Calculated properties

We ran HSE06 on r2SCAN geometries on an O atom (bonded to 1 In, 1 Ga and 1 Zn; 3.81 Å from the defect) at an O vacancy (charge +2; the missing O was bonded to 2 In, 1 Ga and 1 Zn; nearest metals In at 2.3 Å, Zn at 2.5 Å, In at 3.0 Å, Ga at 3.3 Å and Ga at 3.4 Å) in amorphous InGaZnO4 (cooled at 270 K/ps) (remark: such values missed their lab check; a learned potential made the glass; includes a lasting rearrangement of the glass) and found that its NQCC C_Q for ¹⁷O is 3.60 MHz.